First-principles data

Formula; Method; Lattice constant a [Å]; Density [g/cm³]; Mean distance to the nearest neighbour [Å]; Shortest distance between two atoms [Å]; expt.
Heusler LuCu2In; PBE; 6.563; 9.793; 2.842; 2.842; a = 6.509 Å (MnCu2Al type)